KMgBN2 (space group I-4m2) was studied in GGA-PBEsol, where its energy of formation equals -0.40 eV per atom.

CuAu-type NbIr was studied in PBEsol+SOC, where its energy of formation equals -0.53 eV per atom.

Within GGA-PBEsol, VRh7 (space group #225) is found to have an energy of formation of -0.19 eV per atom.

Within r²SCAN, MgZrRu4 (space group #216) is found to have an energy of formation of -0.16 eV per atom.

Within HSE, Hf2Mo3Pt (space group #166) is found to have an energy of formation of -0.35 eV per atom.

Within HSE, Cu2ScGaSe4 (space group #121) is found to have an energy of formation of -0.90 eV per atom.

Hg3Al3S3I2Br (space group #157) was studied in optB88-vdW, where its energy of formation equals -0.91 eV per atom.

Within GGA-PBEsol, TiSn (space group #191) is found to have an energy of formation of -0.30 eV per atom.